Calculated properties

Within r²SCAN, HfVW (space group Imma) is found to have a volume of 17.1 Å³ per atom.